First-principles data

formula & theory & remark & interlayer mass-transport rate per path, hopping mechanism, downward, at 25 °C [s⁻¹] & interlayer mass-transport rate per path, hopping mechanism, downward, at 100 °C [s⁻¹] & interlayer mass-transport rate per path, hopping mechanism, downward, at 250 °C [s⁻¹] & interlayer mass-transport rate per path, hopping mechanism, downward, at 400 °C [s⁻¹] \\
\hline
a single Hf adatom at a B step (with a triangular microfacet) of Ag(111) & transition-state theory on PBEsol with r2SCAN+rVV10's prefactor & the same calculation in r2SCAN+rVV10 missed its lab check on barriers; the adatom is metastable, as it's lower once it enters or rearranges the surface & 0.00015 & 0.24 & 1100 & 110000 \\
isolated Sn adatom at a close-packed step edge of Nb(110) & transition-state theory on RPBE with PBEsol's prefactor & the same calculation in r2SCAN+rVV10 missed its lab check on barriers; the slab's magnetism may be an artefact & 0.015 & 10 & 18000 & 1.1e+06 \\
adsorbed Sb monomer at a type-B step (triangular microfacet) on Hf(0001) & transition-state theory on r2SCAN+rVV10 with PBEsol's prefactor & this method missed its lab check on barriers; the program warned about an electronic state; the slab's magnetism may be an artefact & 6.1 & 1100 & 420000 & 1.1e+07 \\
adsorbed Ru monomer at a type-B step (triangular microfacet) on Os(0001) & transition-state theory on PBEsol with r2SCAN+rVV10's prefactor & the same calculation in r2SCAN+rVV10 missed its lab check on barriers; functionals disagree on its spin & 13000 & 580000 & 4.3e+07 & 4.7e+08 \\
adsorbed Mg monomer at a type-B step (triangular microfacet) on Al(111) & transition-state theory on RPBE with r2SCAN+rVV10's prefactor & the same calculation in r2SCAN+rVV10 missed its lab check on barriers; only a scale, as the barrier is under 3 kT & 9.6e+10 & 1.7e+11 & 3.4e+11 & 5e+11 \\
isolated Ti adatom at a close-packed step edge of Rh(100) & transition-state theory on RPBE with PBEsol's prefactor & the same calculation in r2SCAN+rVV10 missed its lab check on barriers & 1.7e-08 & 0.00019 & 7.8 & 2800 \\
adsorbed Fe monomer at a type-B step (triangular microfacet) on Ir(111) & transition-state theory on PBEsol with r2SCAN+rVV10's prefactor & the same calculation in r2SCAN+rVV10 missed its lab check on barriers & 70000 & 2.3e+06 & 1.3e+08 & 1.2e+09 \\
adsorbed Mo monomer at a type-B step (triangular microfacet) on Pd(111) & transition-state theory on r2SCAN+rVV10 with PBEsol's prefactor & this method missed its lab check on barriers; the adatom is metastable, as it's lower once it enters or rearranges the surface; functionals disagree on its spin; the slab's magnetism may be an artefact & 1.9 & 600 & 440000 & 1.7e+07 \\
isolated Nb adatom at a close-packed step edge of Pt(100) & transition-state theory on RPBE with r2SCAN+rVV10's prefactor & the same calculation in r2SCAN+rVV10 missed its lab check on barriers; the adatom is metastable, as it's lower once it enters or rearranges the surface & 3.7e-21 & 1.6e-14 & 5.9e-07 & 0.0091 \\
a single Sb adatom at a B step (with a triangular microfacet) of Ru(0001) & transition-state theory on PBEsol & the same calculation in r2SCAN+rVV10 missed its lab check on barriers & 3.5 & 770 & 360000 & 1.1e+07 \\